Calculated properties

Within PET-OMat-S (machine-learned potential), Cr₂Hf₂C₃ in R3m (ε_biax = +1% in the (10-10) plane) is found to have a strain-induced change in total energy of 2.744 meV/atom and an average in-plane stress (σxx + σyy)/2 (tensile > 0) of 3.473 GPa.
wurtzite zinc selenide (-1.5% uniaxial strain parallel to [11-20]) was studied in PET-MAD-S 1.6 (machine-learned potential), where its strain-induced change in total energy equals 1.344 meV/atom and its uniaxial stress (tension positive) equals -1.242 GPa.
magnesium silicide (Mg₂Si) in Fm-3m (+0.8% uniaxial strain parallel to [111]) was studied in PET-MAD-S 1.6 (machine-learned potential), where its strain-induced change in total energy equals 0.501 meV/atom and its uniaxial stress (tension positive) equals 0.914 GPa.
delafossite cuprous aluminate in R-3m (+3% uniaxial strain parallel to [1-100]) was studied in r2SCAN, where its strain-induced change in total energy equals 7.421 meV/atom and its uniaxial stress (tension positive) equals 8.114 GPa.